Computed values

At the rev-vdW-DF2 level, *CH2CHCHC → *CHCHCHC + *H on the Al/Ru-terminated RuAl(110) facet (remark: not checked against measurements) shows a reaction energy (each species adsorbed separately) of -0.33 eV. According to RPBE//r2SCAN+rVV10, the reaction Co(acac)* + F* + Sn(acac)2(g) → Co(acac)2* + SnF(acac)(g) at a top Co atom (originally bonded to 5 F) on CoF2(110) slab (surface unit cell of 1.25 nm²) (remark: not checked against measurements; crowded by its periodic images; its electronic state is in doubt) has a reaction energy of the ligand's uptake of 1.40 eV. According to r²SCAN, a complex of an yttrium dopant on a lanthanum site and an oxygen interstitial in hexagonal La2O3 (defect charge -2, O site with CN = 4, host d(O–La) = 2.37–2.45 Å) has a Bader charge of O (mean over 2 atoms 4.4 Å from the defect's centre) of -1.40 e, a Bader charge of O (one atom 5.0 Å from the defect's centre) of -1.40 e, a Bader charge of O (one atom 5.1 Å from the defect's centre) of -1.41 e, a Bader charge of La (one atom 5.5 Å from the defect's centre) of 2.08 e, a Bader charge of La (one atom 5.6 Å from the defect's centre) of 2.08 e and a Bader charge of La (one atom 6.1 Å from the defect's centre) of 2.07 e. At the r²SCAN level, a complex of a titanium dopant on a silicon site and a nitrogen interstitial defect in 4H-SiC (4H polytype, charge +2, Cs symmetry, atom: the defect's N, with 1 C, 1 Si and 1 Ti as neighbours) shows an on-site force constant (stiffest axis, with all other atoms held) of 61.4 eV/Å², an on-site force constant (middle axis, with all other atoms held) of 14.5 eV/Å² and an on-site force constant (softest axis, with all other atoms held) of 5.67 eV/Å². According to HSE06 at r2SCAN's lattice, a complex of an yttrium dopant on a calcium site and a hydrogen interstitial defect in cubic CaF2 (charge 0, C4v symmetry, local vibrational mode: the 2nd highest of 3, 2-fold degenerate) has a harmonic wavenumber of 1013 cm-1. At the rev-vdW-DF2 on r2SCAN+rVV10 geometries level, one Zr atom on free-standing pristine monolayer GaSe (remark: not checked against measurements; the atom pulls one of the sheet's from its place) shows a barrier to pass through the sheet from where it lands of 2.23 eV. According to r2SCAN+rVV10, wurtzite SrO:Be with 4 Be on the Sr sublattice, 16 formula units per cell (one quasi-random structure, cell and atomic positions fully optimized) (remark: not checked against measurements; the wurtzite cell is probably only metastable; the wurtzite cell's phonons weren't tested) has an energy relative to the rock-salt phase of 109.6 meV per formula unit. According to r²SCAN, a Ga atom (bonded to 4 O; 3.40 Å from the defect) at an O vacancy with two H 3.9 and 4.1 Å away (charge 0; as two H on metals; the missing O was bonded to 3 Ga; the metals nearest to the vacant site are Ga at 2.1 Å, Ga at 2.1 Å, Ga at 2.8 Å, Ga at 2.9 Å and Ga at 2.9 Å) in a-In-Ga-O (cation ratio In:Ga = 1:5) (remark: not checked against measurements; a learned potential made the glass; includes a lasting rearrangement of the glass; with the core hole its sign may differ) has an initial-state Ga 1s binding-energy shift (relative to its element's mean in the defect-free film) of 0.11 eV and an initial-state Ga 1s binding-energy shift (relative to the same atom without the defect) of 0.14 eV.